DFT results

Within r2SCAN, Zr20Sb12N3Br [P-31m, No. 162] is found to have a density of 7.66 g/cm3, a decomposition energy ΔE_d (compound minus competing phases) of 47 meV/atom, a cohesive energy E_c of 5.44 eV atom⁻¹ and a DOS at the Fermi level of 0.41 per eV per atom.